## structural model 4 of SiO₂ on (001)-oriented Si, Si atom (bonded to 3 Si at 2.39 to 2.44 Å; 0.0 Å from the defect's centre; 0.5 Å into the Si from the interface) at a Si dangling bond (backed by three Si, a model of the Pb1 centre) (charge -1; 0.5 Å into the Si from the interface) in a stack
r2SCAN ΔSCF on HSE06 geometries results
remark: atoms' shifts narrowly missed their lab check; one small model of the interface; the frozen core made Si's shifts 12% too large in test molecules
core-level Si 2p binding-energy shift (relative to the mean line inside the Si without the defect): -1.33 eV